PBEsol on HSE06 geometries run on carbon (#227), substitutional Au (AuC), charge state 0, total spin 3/2, approximate point group Td (-43m) finished: net spin on all the Au atoms = 0.62 electrons, net spin on all the C atoms = 2.37 electrons
r2SCAN on HSE06 geometries run on 3C-silicon carbide (#216), Au atom occupying a Si lattice site (AuSi), polytype: 3C, defect charge: 0, total spin: 3/2, approx. defect point group: Td finished: net spin on all the Au atoms = 0.57 electrons, net spin on all the C atoms = 2.17 electrons, net spin on all the Si atoms = 0.26 electrons